{"compound": "ScZr2Co3", "space_group": "P4/mmm", "method": "r2SCAN + spin-orbit coupling", "m_orb(Sc) for M ∥ c [μB]": -0.008, "m_orb(Zr) for M ∥ c [μB]": -0.015, "m_orb(Sc) for M ∥ a [μB]": -0.010, "m_orb(Zr) for M ∥ a [μB]": -0.013}
{"compound": "trigonal GeO2(10-10)/ilmenite-type CaSnO3(0001) heterojunction", "method": "r2SCAN+rVV10 with HSE06 band edges", "VBM of GeO2 relative to CaSnO3 [eV]": -0.01, "CBM of GeO2 relative to CaSnO3 [eV]": 0.63}
{"compound": "CrMnNi4Sn2", "space_group": "R-3m", "method": "r2SCAN + spin-orbit coupling", "magnetocrystalline anisotropy field μ₀H_A [T]": 0.15}
{"compound": "trigonal Si3N4(10-10)/BiAlO3(11-20) heterojunction", "method": "r2SCAN+rVV10 with HSE06 band edges", "CBM of Si3N4 relative to BiAlO3 [eV]": 3.90}
{"compound": "Y2WO6", "space_group": "P212121", "system": "W on Y's site, site 4a at 0.02 0.1 0.47", "method": "r2SCAN with HSE06 band edges", "ZPL energy for hole capture by the +2 charge state [eV]": 3.39, "lattice relaxation energy for hole capture by the +2 charge state [eV]": 0.81, "average vibrational quantum for hole capture by a center of charge +2 [meV]": 76, "S (Huang–Rhys, lower bound) for h⁺ capture at q = +2": 10.6, "classical barrier for nonradiative hole capture in charge state +2 [eV]": 2.06, "luminescence band maximum for radiative capture of a hole by the defect with charge +2 [eV]": 2.58}
{"compound": "Sr2PtCu3Sn4", "space_group": "P-4m2", "method": "DFT-r2SCAN", "electric field gradient Vzz at Pt [×10²¹ V/m²]": 3.15, "(Vxx − Vyy)/Vzz at the Pt site": 0.00}
{"compound": "CsGaS2-mC16", "space_group": "C2/c", "system": "electrons", "method": "HSE06 + spin-orbit coupling", "900 K Seebeck coefficient when doped to 1e+21 carriers per cubic centimeter [uV/K]": -138}
{"compound": "K2Nd2IrO7", "space_group": "R-3c", "method": "DFT-r2SCAN", "Ir quadrupolar coupling magnitude [MHz]": 123, "highest pure quadrupole resonance frequency of iridium [MHz]": 61.3}
{"compound": "Ta3Fe7NiPt", "space_group": "P3m1", "method": "DFT-r2SCAN", "electric field gradient Vzz at Pt [×10²¹ V/m²]": -0.07, "(Vxx − Vyy)/Vzz at the Pt site": 0.00}
{"compound": "Sr5Si2N6", "space_group": "C2/c", "method": "r2SCAN + spin-orbit coupling", "intrinsic S at 900 K [uV/K]": -709}
{"compound": "VCoIr2", "space_group": "P4/mmm", "method": "DFT-r2SCAN", "mean spins by Hirshfeld partitioning (Co) [μB]": 1.36}
{"compound": "Pb3BiV3O12", "space_group": "Cc", "system": "at the r2SCAN geometry", "method": "evGW0", "computed band gap [eV]": 4.59}
{"compound": "Ta2CrCo3", "space_group": "R-3m", "method": "DFT-r2SCAN", "G [GPa]": 93.2, "Young's modulus [GPa]": 245, "universal elastic anisotropy index": 0.32}
{"compound": "L12-ordered CoPt3", "system": "Pt 4f XPS peak, reference: platinum, in space group 225", "method": "DFT-r2SCAN", "ΔBE [eV]": 0.37, "initial-state BE shift [eV]": 0.09}
{"compound": "BAs(110) with a BiSe2(100) overlayer", "method": "r2SCAN+rVV10", "interface dipole [eV]": 0.20}
{"compound": "C4H14Li2O12P4", "space_group": "C2/c", "system": "p-type transport", "method": "HSE06 + spin-orbit coupling", "300 K Seebeck coefficient when doped to 1e+18 carriers per cubic centimeter [uV/K]": 699, "300 K Seebeck coefficient when doped to 1e+19 carriers per cubic centimeter [uV/K]": 501, "300 K Seebeck coefficient when doped to 1e+20 carriers per cubic centimeter [uV/K]": 305, "300 K Seebeck coefficient when doped to 1e+21 carriers per cubic centimeter [uV/K]": 117}